Q: What does HSE06 ΔSCF on r2SCAN geometries give for a Zn atom (neighbours O at 1.86, 2.06 and 2.08 Å; H at 1.59 Å; nearest metal In at 2.96 Å; 1.59 Å from the defect) at interstitial H (charge -1; as H on metal; nearest metals Zn at 1.6 Å, Zn at 1.7 Å, In at 3.3 Å, Zn at 3.4 Å and Zn at 3.4 Å) in a-InGaZnO$_{4}$ (low density, 5.24 g/cc) (remark: not checked against measurements; a learned potential made the glass; usually not the lowest form at this charge; without the cell's charged background, about 0.2 eV higher per unit of positive charge)?
A: The core-level Zn 2p binding-energy shift (relative to its element's mean in the defect-free film) is -0.05 eV.